LAK on r²SCAN geometries gives a Zn atom (neighbours O at 1.93, 1.93 and 2.00 Å; H at 1.75 Å; nearest metal Ga at 2.85 Å; 1.75 Å from the defect) at an O vacancy holding one H (charge 0; as H on metal; the missing O was bonded to 3 In; nearest metals In at 1.8 Å, In at 2.0 Å, In at 2.2 Å, Zn at 3.1 Å and Zn at 3.3 Å) in amorphous InGaZnO4 of low density (4.75 g/cm³) (remark: not checked against measurements; a learned potential made the glass; it may ionize in a larger cell; the isotropic part lacks core polarization; this form is never the stable one in HSE06) an isotropic ⁶⁷Zn hyperfine coupling of 55.8 MHz, a principal ⁶⁷Zn hyperfine value (smallest in size) of 51.3 MHz, a principal ⁶⁷Zn hyperfine value (middle in size) of 51.5 MHz and a principal ⁶⁷Zn hyperfine value (largest in size) of 64.6 MHz.
r2SCAN meta-GGA gives a Zn atom (neighbours O at 1.97 and 1.97 Å; H at 1.62 Å; nearest metal Ga at 2.74 Å; 1.22 Å from the defect) at an O vacancy holding one H (charge 0; as H on metal; the missing O was bonded to 1 Ga and 2 Zn; nearest metals Zn at 1.2 Å, Ga at 1.7 Å, Zn at 2.5 Å, Zn at 3.3 Å and Ga at 3.4 Å) in amorphous oxide of Ga and Zn in the atomic ratio 1:2 (remark: not checked against measurements; a learned potential made the glass; it may ionize in a larger cell; the isotropic part lacks core polarization; this form is never the stable one in HSE06) an isotropic ⁶⁷Zn hyperfine coupling of 47.9 MHz, a principal ⁶⁷Zn hyperfine value (smallest in size) of 35.7 MHz, a principal ⁶⁷Zn hyperfine value (middle in size) of 40.5 MHz and a principal ⁶⁷Zn hyperfine value (largest in size) of 67.6 MHz.
LAK on r²SCAN geometries gives a Zn atom (neighbours O at 1.93, 1.95 and 1.96 Å; nearest metal Zn at 2.86 Å; 1.76 Å from the defect) at an O vacancy (charge +1; the missing O was bonded to 2 Ga and 2 Zn; nearest metals Zn at 1.8 Å, Zn at 1.8 Å, Ga at 2.1 Å, Ga at 2.4 Å and Ga at 3.5 Å) in amorphous oxide of Ga and Zn in the atomic ratio 2:1 (remark: not checked against measurements; a learned potential made the glass; the isotropic part lacks core polarization; this form is never the stable one in HSE06) an isotropic ⁶⁷Zn hyperfine coupling of 87.0 MHz, a principal ⁶⁷Zn hyperfine value (smallest in size) of 79.0 MHz, a principal ⁶⁷Zn hyperfine value (middle in size) of 81.0 MHz and a principal ⁶⁷Zn hyperfine value (largest in size) of 100 MHz.
LAK on r²SCAN geometries gives a Zn atom (neighbours O at 1.95, 1.95 and 2.04 Å; H at 1.58 Å; nearest metal Ga at 2.71 Å; 1.58 Å from the defect) at an O vacancy holding one H (charge 0; as H on metal; the missing O was bonded to 1 Ga and 3 Zn; nearest metals Zn at 1.8 Å, Ga at 1.9 Å, Zn at 1.9 Å, Zn at 2.0 Å and Zn at 3.7 Å) in amorphous oxide of Ga and Zn in the atomic ratio 1:1 (remark: not checked against measurements; a learned potential made the glass; it may ionize in a larger cell; the isotropic part lacks core polarization; this form is never the stable one in HSE06) an isotropic ⁶⁷Zn hyperfine coupling of 49.9 MHz, a principal ⁶⁷Zn hyperfine value (smallest in size) of 46.7 MHz, a principal ⁶⁷Zn hyperfine value (middle in size) of 47.9 MHz and a principal ⁶⁷Zn hyperfine value (largest in size) of 55.2 MHz.